Calculated properties

Task: estimate the r2SCAN+rVV10 shifted to the HSE06 gap result for monoclinic Sn2SiSe4 (space group Cm, No. 8).
Answer: calculated absorption onset energy minus bandgap 0.60 eV, photon energy at which the direct absorption coefficient reaches 10 μm⁻¹ 1.91 eV and ideal solar cell efficiency for a 0.5 μm thick absorber with direct absorption only 16.0 %

Task: estimate the r2SCAN result for Ca3YAl8 (space group R3m).
Answer: width of the hyperbolic region 0.00 eV and interband ε_2 averaged over 800–2500 nm 36

Q: What does r2SCAN+U give for tetragonal CuZnNiF6 (space group P42nm, No. 102)?
A: The on-site magnetic moment m_Cu is -0.79 μB and the on-site magnetic moment m_Ni is 1.73 μB.

Q: What does r2SCAN+U give for trigonal Sr3MnSn2O9 (space group P-3m1, No. 164)?
A: The n(Mn 3d) per atom summed over filled states is 4.8, the barycentre of the filled part of the Mn 3d band referenced to the valence band edge E_v is -3.95 eV, the n(Sn 5s) per atom summed over filled states is 0.5, the barycentre of the filled part of the Sn 5s band referenced to the valence band edge E_v is -7.06 eV, the n(Sn 5p) per atom summed over filled states is 0.9 and the barycentre of the filled part of the Sn 5p band referenced to the valence band edge E_v is -4.23 eV.

Q: What does r2SCAN give for tetragonal Sr2InGa2 (space group P4/mbm, No. 127)?
A: The shortest Ga–Ga bond length is 2.55 Å, the minimum indium–gallium bond distance d_min is 2.99 Å and the minimum strontium–gallium bond distance d_min is 3.27 Å.

Q: What does r2SCAN give for tetragonal TaRu3Si2 (space group P4/mmm, No. 123) (remark: metallic, and in good metals electrons carry most of the heat)?
A: The B/G ratio is 2.76, the v_l is 6.08 km s⁻¹, the speed of sound (transverse waves) is 3.00 km s⁻¹, the average sound speed v_avg is 3.37 km s⁻¹, the Θ_D is 422 K and the κ_min is 1.2 W/m-K.

Task: estimate the r2SCAN+rVV10 shifted to the HSE06 gap result for monoclinic Rb2YInCl6 (space group P21/c, No. 14).
Answer: refractive index at 589 nm in a direction 8° from the a axis 1.80, refractive index n for 589 nm light polarised almost normal to the a–b plane 1.81 and index of refraction for b-polarized light (589 nm) 1.81

Task: estimate the r2SCAN result for RuCu2Zn5 (space group I4/mmm).
Answer: magnitude of C_Q(Cu) 7.12 MHz and highest nuclear quadrupole resonance frequency of copper 3.56 MHz